Calculated properties

clean Ge(001)-(2×1) apart from the reaction site, reaction SbH* → Sb* + H* (decomposition of an adsorbed fragment; the group's H moves to a surface Ge atom that is two bonds from its site) bridging the two atoms of one dimer (Ge and Ge), 2.56 nm² cell
functional: r2SCAN+rVV10
TS distance between the H and Ge atoms that become bonded: 1.65 Å
TS bond length of the Sb–H bond that is cleaved: 2.50 Å
lower bound on ν‡ (imaginary mode, absolute value): 459 cm^-1

Al(111)/wz-AlN(0001)/Al(111) heterostructure under short-circuit conditions, 8 cation planes thick, fcc Al strained to fit the film, abrupt single-domain model, polarized from bottom to top, with one N vacancy in the layer of cation plane 5 from the bottom, one per 58 Å², neutral cell, planes counted from the interface that the polarization points away from
functional: r2SCAN+rVV10
remark: not checked against measurements; an electrode reconstructed
mean net Bader charge on the cations of cation layer 1: 2.40 e
mean net Bader charge on the cations of cation layer 2: 2.40 e
mean net Bader charge on the cations of cation layer 3: 2.40 e
mean net Bader charge on the cations of cation layer 4: 2.36 e
mean net Bader charge on the cations of cation layer 5: 2.19 e
mean net Bader charge on the cations of cation layer 6: 2.40 e

hydroxylated α-Al2O3(0001), with 15.3 bridging OH per nm², O atom (in C4H10AlO4; bonded to O and C) of the adsorbed product of the step O-AlMe(OiPr)* + O3 → O-AlMe(OCMe2-OOOH)* (earlier: AlMe2(OiPr) monomer binds at O-H and loses Me as CH4), coverage 0.73 per nm²
functional: r2SCAN ΔSCF on r2SCAN+rVV10 geometries
remark: not checked against measurements; the product may have lower forms
O 1s core-level shift in the initial-state approximation (referenced to O bonded to O in gas-phase O3): -2.49 eV

α-gallium nitride, F-S pair (F_{i}–S_{N}), charge 0, Cs symmetry, local vibrational mode: the 3rd highest of 7, mostly of atoms other than the defect's F, in a phonon gap
functional: r2SCAN
normalized kinetic energy distribution (KED) weight in the mode for a neighboring N atom 2.34 Å away from the defect's F: 0.32
normalized kinetic energy distribution (KED) weight in the mode for a neighboring N atom 2.35 Å away from the defect's F: 0.26
normalized kinetic energy distribution (KED) weight in the mode for a neighboring S atom 2.35 Å away from the defect's F: 0.06

Y-O bond breaking by HF(aq) plus H3O⁺(aq) in Y2O3 modeled as an Y(OH)F(H2O)-OY(OH)2(H2O) cluster, 3 further explicit waters, etchant at 1 mol/L, its parts already together, a path on which the metal first binds the new group
functional: r2SCAN-D4/SMD//B3LYP-D4
remark: this method missed its lab check; the metal has fewer neighbors than in many solids, so may react far more easily than its film; the metal may hold too few waters; ωB97M-V's barriers on metals are below measured ones; forms with a further bridge, which can be much lower, were left out
ΔG‡(25 °C, largest rise from reactants or any earlier minimum): 37.7 kJ/mol
log10(k_Eyring/s⁻¹) per bond at 25 °C with 1 mol/L pre-associated etchant: 6.2

low-density non-crystalline InGaZnO4 (mass density 4.75 g/cm³), O atom (bonded to 1 In, 1 Ga and 1 Zn; 3.40 Å from the defect) at two interstitial H from a split H2 (charge 0; as one H on metal and a hydroxyl; the metals nearest to either H are In at 1.7 Å, Zn at 2.4 Å, Zn at 2.4 Å, In at 2.8 Å and Zn at 3.4 Å)
functional: r2SCAN
remark: such values missed their lab check; a learned potential made the glass; the structure isn't a minimum in HSE06
NQCC C_Q for ¹⁷O: 4.32 MHz
asymmetry parameter η of the electric field gradient tensor: 0.75

free-standing (110)-cut slab of CaF₂-type CeO2 (Fm-3m) containing 8 cation planes, with 1 × (3 O replaced by 2 N) on each face per 42 Å² cell
functional: r2SCAN+rVV10
remark: not checked against measurements; the k-mesh can miss a band edge
χ (bulk CBM, two-surface average): 2.64 eV

β-Si3N4(0001) surface terminated with 6.0 NH2 and 6.0 NH per nm², band of the C-C stretch of CH bonded to two C (mixed with the bend of CH bonded to two C; the highest in wavenumber of 3 such; 2 modes per cell) at the reacting site after the step N-H* + SiPh(OMe)3 → N-SiPh(OMe)2* + MeOH, 1.5 nm² cell
functional: rev-vdW-DF2
remark: such values missed their lab check in r2SCAN+rVV10; the product may have lower forms
intensity-weighted band centre (harmonic): 1579 cm^-1